{"formula": "a-InGaZnO₄ (cooling rate 3 K/ps)", "case": "Ga atom (bonded to 5 O at 1.83 to 2.10 Å), quenched, defect-free, sample ID 7", "xc": "LAK on r²SCAN geometries", "remark": "such values missed their lab check; a learned potential made the glass", "⁷¹Ga quadrupolar coupling constant C_Q [MHz]": -7.3}
{"formula": "clean p(2×2)-reconstructed Si(100) surface with asymmetric (buckled) dimers after uptake of 8.5 F atoms/nm²", "case": "removal of one surface atom as SiF4(g), 1.18 nm² surface cell", "xc": "RPBE//r²SCAN+rVV10", "remark": "not checked against measurements; a rebuilt layer, which a real surface needn't reach; an upper bound", "lowest removal energy found among the sites, with any ligands supplied by the surface [eV]": 2.33}
{"formula": "Ru(0001), with a quarter layer of O in hcp hollows (2×2)", "case": "C atom (in CH3O3S; bonded to 3 H and S) of reacted MeSO3H (split into CH3O3S (on Ru) and H (on O)), coverage 0.99 per nm²", "xc": "r²SCAN ΔSCF on r²SCAN+rVV10 geometries", "remark": "not checked against measurements; other products may be lower; the hole is probably overscreened in this small cell", "core-level C 1s binding-energy shift (relative to C bonded to 3 H and S in gaseous MeSO3H, after adding the adsorbate-free surface's work function) [eV]": -0.47, "final-state (screening) part of the C 1s shift (relative to C bonded to 3 H and S in gaseous MeSO3H, after adding the adsorbate-free surface's work function) [eV]": -1.67}
{"formula": "(0001) face of beta-Si₃N₄ carrying 6.0 NH₂ and 6.0 NH groups per square nanometer", "case": "etch step (*N)2(*NH)SiBr + HF(g) + H2O(g) → (*N)2SiBrF···*NH2 + H2O(g) (HF adding across the Si-N back bond (to *NH), with H2O as the proton's relay), 1.50 nm² surface cell", "xc": "RPBE//r²SCAN+rVV10", "remark": "not checked against measurements", "coadsorption energy E_coads of both reactant molecules (negative = bound) [eV]": -0.49}
{"formula": "Al₃Zr₄", "sg": "No. 191", "case": "Zr excess of 0.2 at.%", "xc": "r²SCAN + dilute-defect thermodynamics", "remark": "this method missed its lab check on diffusion in compounds; a lower path may exist", "Q_eff (Al vacancy, ∥ c, 300 °C), formation plus migration [eV]": 7.99, "c-axis effective activation energy for diffusion mediated by Al interstitials at 300 °C, E_f + Em [eV]": 6.34, "c-axis effective activation energy for diffusion mediated by Zr interstitials at 300 °C, E_f + Em [eV]": 5.13}
{"formula": "interstitial B at the coincidence interface of Al-terminated θ-CuAl2(001) with two sheets of graphene", "case": "one solute per 1.08 nm² of interface, 3:20 surface-cell match, rotation angle 15°, graphene under 3.5% and -0.4% in-plane strain", "xc": "r²SCAN+rVV10", "remark": "not checked against measurements; an idealized interface, with no sites tried inside the graphene", "minimum segregation energy over all sites, referenced to an interstitial site in bulk CuAl₂ (negative = attractive) [eV]": -0.05}
{"formula": "interstitial O in amorphous In-Ga oxide (In:Ga = 2:1)", "case": "at a site where it rests at charge 0 as a peroxide ion, with O bonded to Ga at 1.98 Å, In at 2.26 Å, and O bonded to In at 2.22 Å, In at 2.24 Å, Fermi level at the conduction band minimum, against ½O2", "xc": "DFT-r2SCAN", "remark": "a learned potential made the glass; not checked against measurements, and a related check on crystals missed; a single hole may be bound too weakly; one site in one model", "E^f (q = -1) [eV]": 0.38}
{"formula": "HfN", "sg": "Fm-3m", "case": "randomly placed C atoms on N sites, 5.8 per 100 lattice sites, or 12% of the N sites", "xc": "DFT-PBEsol", "density of states at the Fermi level [states/(eV atom)]": 0.31}
{"formula": "amorphous SiO₂ with 4.1×10¹⁴ OH/cm²", "case": "reaction O-H* + SiH(NMe2)3 → O-SiH(NMe2)2* + HNMe2 (SiH(NMe2)3 = tris(dimethylamino)silane), 1.45 nm² supercell", "xc": "HSE06-D3(BJ)//r²SCAN+rVV10", "remark": "not checked against measurements; one patch of a glass that a learned potential made; the slab has a lower form", "reaction energy from the separated reactants to the adsorbed products [eV]": -1.28, "reaction energy between isolated reactants and isolated products [eV]": -1.04, "byproduct desorption energy, E_des [eV]": 0.24}
{"formula": "gas-phase dissociative electron attachment e⁻ + TiCl3(OPh) → TiCl3⁻ + OPh", "xc": "r²SCAN-D4//ωB97X-D3(BJ)", "remark": "not checked against measurements", "thermodynamic threshold energy at 0 K [eV]": 1.59}
{"formula": "4H-silicon carbide", "case": "V_Si–Cl_C center, 4H polytype, charge +1, spin 1, on the hexagonal site of Si and the quasi-cubic site of C, about Cs symmetry, nucleus: Cl with 3 Si at 2.26 to 2.29 Å, part of the defect, 3.05 Å from the atom with the most spin", "xc": "DFT-HSE06", "remark": "the isotropic part lacks core polarization; in a test radical the isotropic part was over 25% off the all-electron value", "isotropic hyperfine parameter A_iso of chlorine-35 [MHz]": -9.60, "axial part b of the chlorine-35 hyperfine interaction (where A∥ = a + 2b) [MHz]": -0.14}
{"formula": "wurtzite gallium(III) nitride", "case": "point defect Fe_Ga, 1×10^20 uncharged defects per cm³, each with 5 unpaired electrons", "xc": "PBEsol (partly with r²SCAN force constants) + T-matrix and Boltzmann transport", "remark": "the same calculation in r2SCAN missed its lab check; leaves out scattering by the defect's spin or reorientation", "in-plane (⊥ c) lattice thermal conductivity at 300 K [W m-1 K-1]": 200, "κph(300 K) along c [W m-1 K-1]": 198}